According to LDA (SIESTA, on a learned potential's structure, single-ζ), a 5-fold supercell of the Σ11(113) copper boundary with S on the compressed lattice site and C at both the expanded lattice site and interstitial position 1 has a specific resistance γR of 0.6877 fΩ m².

According to PET-MAD (a learned potential), the C-doped Mo Σ7(123) grain boundary (interstitial site 2) has a grain boundary segregation energy per defect of -1.54 eV, a boundary energy γ of 0.41 J m-2 and an excess volume Vex of 0.245 Å.

At the PET-MAD (a learned potential) level, oxygen on Re(0001) at +4.2% strain shows an O adsorption energy at 1/4 ML coverage of -5.22 eV, a differential O adsorption energy from 1/4 to 1/2 ML of -4.96 eV, a differential Ead of O (θ from 1/2 to 1 ML) of -4.04 eV and an out-of-plane O vibration frequency at 1/4 monolayer of 519 cm^-1.

At the PET-MAD (a learned potential) level, a Σ3(112) grain boundary in Mo with C in hole 1 and S in hole 2 and O in hole 3, in a 3-fold cell shows a grain boundary segregation energy per defect of -0.461 eV, a boundary energy γ of -0.0205 J m-2 and an excess volume Vex of 0.951 Å.

At the PET-MAD (a learned potential) level, O_ads on Ir(111) covered with one monolayer of Pt (strain = +8%) shows an O adsorption energy at 1/4 ML coverage of -2.45 eV, a differential O adsorption energy from 1/4 to 1/2 ML of -1.85 eV, a differential Ead of O (θ from 1/2 to 1 ML) of -0.71 eV and an out-of-plane O vibration frequency at 1/4 monolayer of 366 cm^-1.

At the PET-MAD (a learned potential, unrelaxed) level, the Se_Si defect coordinated to 2 Ti and 5 Si at site 1 in plane 1 of Si/a-Ti₀.₅₀Si₀.₅₀ junction sample 17 shows a segregation energy with respect to a bulk site of -0.648 eV.

At the r²SCAN level, Ga_Si at the a-Ti₀.₅₀Si₀.₅₀/Si contact (plane 3, site 1, 4 Si neighbours, sample 11) shows an excess volume introduced by the dopant of -0.156 Å3, a residual ΔE after dopant removal of 0.00052 eV and a magnitude of the volume change remaining once the dopant is removed of 0.20 Å3.

At the LDA (Quantum ESPRESSO, on a learned potential's structure) level, the Ru (101̄4) grain boundary with O at interstitial site 1 shows a grain boundary segregation energy per defect of -2.55 eV and a boundary energy γ of 0.546 J m-2.